CH2 adsorbed on Ir(111), with a quarter layer of O in fcc hollows (2×2), coverage 0.98 per nm², reacted: split into CH (on Ir and O) and H (on Ir), 1 C-H bond opened; RPBE (remark: not checked against measurements; other products may be lower); reactive chemisorption energy, gas-phase reference (negative = exothermic) -4.20 eV
quartz (SiO₂) in P3₂21, No. 154, B_Si–C_O complex, charge -1, spin 1, about C1 symmetry, nucleus: O with 1 B at 1.47 Å and 1 Si at 1.58 Å, 2.48 Å from the atom with the most spin; r2SCAN on HSE06 geometries (remark: in a test radical the isotropic part was over 25% off the all-electron value); isotropic hyperfine interaction with the oxygen-17 nucleus -15.3 MHz; ¹⁷O dipolar hyperfine coupling T (A∥ = a_iso + 2T) -4.01 MHz
an isolated pair of neutral Si and Ti atoms, lowest electronic state found, head-on collision, by centre-of-mass energy; scalar-relativistic r2SCAN (remark: not checked against measurements); internuclear separation at closest approach for E = 300 eV 0.671 Å; internuclear separation at closest approach for E = 1000 eV 0.4372 Å; internuclear separation at closest approach for E = 3000 eV 0.2838 Å
β-Si₃N₄ in P6₃/m, No. 176, point defect Sb_N, N site with 3 Si ligands, mean bond length 1.74 Å, net spin moment 0 μB when the charge is 0 and 1 μB when it is -1; HSE06 (remark: it has rearranged away from the named sites; one charge is never the lowest (negative U)); E(0/1-) - E_VBM 4.91 eV; E_CBM - E(0/1-) 0.86 eV
gaseous GaF2Br⁺, doublet, cation of: bromodifluorogallium; ωB97X-D3(BJ); gallium–fluorine distance (centre to ligand) 1.694 Å; gallium–bromine distance 2.461 Å; smallest Br–Ga–F bond angle 105 degrees; largest ∠Br–Ga–F 106 degrees; fluorine–gallium–fluorine angle 149 degrees
polar orthorhombic (Pca21) HfO2 with Nd on 18.8% of the cation sites and compensating vacancies on 4.69% of the O sites, stress-free, one quasi-random Hf26Nd6O61 cell, single domain, axis 1 the long one and 3 along the polarization as counted from fluorite; LDA (remark: not checked against measurements; the polar phase is strongly distorted); piezoelectric tensor component d33 -2.0 pm/V; piezoelectric tensor component d31 -0.7 pm/V; piezoelectric tensor component d32 -0.3 pm/V; piezoelectric tensor component d15 2.0 pm/V; piezoelectric tensor component d24 6.3 pm/V; film piezoelectric modulus d33,f under substrate clamping, along c -2.33 pm/V
clean (110) facet of W, reaction [S]* + AlMe2(OiPr) → Me* + [S]AlMe(OiPr)* (AlMe2(OiPr) = isopropoxodimethylaluminium) at a full inhibitor layer of butanethiol (bound by BuSH → C4H9* + S* + ½ H2; 2.7 per nm²), 1.48 nm² supercell, gas pressure 10 Pa; transition-state theory on rev-vdW-DF2//r2SCAN+rVV10 (remark: not checked against measurements; an unconfirmed saddle; the product can fall back, so it assumes a further step that takes 1 s; the separated products may be too high; with estimated vibrations); log10 of the net rate per site in s⁻¹ at 150 °C, ignoring competing reactions -18.5; log10 of the net rate per site in s⁻¹ at 250 °C, ignoring competing reactions -18.0; log10 of the net rate per site in s⁻¹ at 350 °C, ignoring competing reactions -17.6
Li4Sr3Sb4 in Immm, r2SCAN structure, axes a < b < c; r2SCAN + Boltzmann transport with a constant mean free path (remark: not checked against measurements; without dispersion, so weakly bound layers or chains may lie too far apart; its Fermi surface is small, so slight doping could change this greatly); transverse ordinary magnetoresistance Δρ/ρ0 (three-axis mean, B × mean free path = 100 T·nm) 2.3 %; transverse ordinary magnetoresistance Δρ/ρ0 (three-axis mean, B × mean free path = 1000 T·nm) 100 %; orbital LMR at B × MFP = 100 T nm (mean of three axes) 0.37 %; orbital LMR at B × MFP = 1000 T nm (mean of three axes) 3.3 %